Computed values

At the GGA-PBEsol level, BaCaTiSe4 (P21/m) shows a ΔHf of -1.60 eV per atom.

At the r²SCAN level, Hg2Ge2PAs3 (P1) shows a ΔHf of 0.00 eV per atom.

At the MS-B86bl level, GdNbO4 (C2/c) (remark: doubtful: it includes the strain energy of another functional's geometry) shows a ΔHf of -3.04 eV per atom.

At the GGA-PBEsol level, Ni3CuAl4 (P2/m) shows a ΔHf of -0.50 eV per atom.

At the MACE-MPA-0 (machine-learned potential) level, Ta3Co2 (I4/mmm) shows a ΔHf of -0.07 eV per atom.

According to PET-OMat-S (machine-learned potential), Pd3Co2 (Cmmm) has a ΔHf of 0.02 eV per atom.

According to HSE, K2LiTiCl6 (P-3m1) has a ΔHf of -2.01 eV per atom.

At the MACE-MPA-0 (machine-learned potential) level, HfTa2N (Cmc21) (remark: doubtful: it relaxed to a cell whose proportions differ from the given one's by over 8%) shows a ΔHf of -0.76 eV per atom.

At the MS0 level, Pd3In2 (P-3m1) shows a ΔHf of -0.42 eV per atom.

At the HSE level, Li2ZnSiTe4 (I-4) shows a ΔHf of -0.65 eV per atom.

According to HSE, SrMg2Zn6 (Immm) has a ΔHf of -0.07 eV per atom.

According to MS0, CoPt2Ni5 (I4/mmm) (remark: doubtful: it includes the strain energy of another functional's geometry) has a ΔHf of -0.09 eV per atom.